Simulation summary

* aqueous-phase scission of the silicon–germanium bond in SiH2(OH)-GeH3 (a molecular model for SiGe) by the OH⁻ ion, associative attack at 1 molar etchant, with 3 more water molecules included explicitly: ωB97M-V/SMD//B3LYP-D4 (remark: this method missed its lab check) G_rel of the reactant complex (RC) at 25 °C, with the infinitely separated reactants set to zero -15.6 kJ/mol, activation free energy from the separated reactants to the first transition state (Si–O bond formation) at 25 °C 43.5 kJ/mol, ΔG(INT1, adduct) at 25 °C relative to separated reactants 3.8 kJ/mol, relative Gibbs energy ΔG of INT2 (bond cleaved, incoming group bound to the central atom, 25 °C, separated reactants as zero) -36.3 kJ/mol, Gibbs free energy change at 25 °C from the isolated reactants to the third transition state (transfer of hydrogen) -17.8 kJ/mol, relative Gibbs energy of the post-reaction complex (25 °C, separated reactants as zero) -94.9 kJ/mol
* oxidation by aqueous H2O2 of the Si–Si bond in silicon modeled as a SiH(SiH3)2–SiH3 cluster, 3 additional explicit water molecules, 1 M etchant, stepwise oxidation: PBE0-D3(BJ)/SMD//B3LYP-D4 (remark: this method missed its lab check) G_rel of the reactant complex (RC) at 25 °C, with the infinitely separated reactants set to zero 30.1 kJ/mol, ΔG of the pre-cleavage intermediate measured from the separated reactants at 25 °C 95.8 kJ/mol, Gibbs free energy of TS2 (Si–O formation, Si–Si and O–O cleavage, H transfer) relative to the separated reactants at 25 °C 118.8 kJ/mol, relative Gibbs energy of the post-reaction complex (25 °C, separated reactants as zero) -426.0 kJ/mol
* aqueous reaction in which the HO2⁻ anion oxidizes the silicon–germanium bond of the SiGe model cluster SiH2(OH)-Ge(GeH3)3, 3 additional explicit water molecules, 1 M etchant, stepwise oxidation: ωB97M-V/C-PCM//B3LYP-D4 (remark: this method missed its lab check) G_rel of the reactant complex (RC) at 25 °C, with the infinitely separated reactants set to zero -13.9 kJ/mol, activation free energy from the separated reactants to the first transition state (Si–O bond formation) at 25 °C 15.2 kJ/mol, free energy of the adduct intermediate relative to the isolated reactants at 25 °C -27.7 kJ/mol, relative free energy ΔG of transition state 2 (H transfer accompanying Ge–O formation and rupture of Si–Ge and O–O) at 25 °C with the separated reactants taken as zero -3.1 kJ/mol, relative Gibbs energy of the post-reaction complex (25 °C, separated reactants as zero) -439.9 kJ/mol
* Si–C bond cleavage by aqueous OH⁻ in the low-k organosilicate cluster model Si(OH)2F-CH3, associative attack at 1 molar etchant, with 3 more water molecules included explicitly: r2SCAN-D4/SMD//B3LYP-D4 (remark: this method missed its lab check) G_rel of the reactant complex (RC) at 25 °C, with the infinitely separated reactants set to zero -19.5 kJ/mol, ΔG‡(TS1) vs. separated reactants (Si–O formation + H transfer, 25 °C) 32.5 kJ/mol, free energy of the adduct intermediate relative to the isolated reactants at 25 °C 4.3 kJ/mol, Gibbs free energy of TS2 (Si–C bond cleavage with 2 H transfers) relative to the separated reactants at 25 °C 113.6 kJ/mol, relative Gibbs energy of the post-reaction complex (25 °C, separated reactants as zero) -111.7 kJ/mol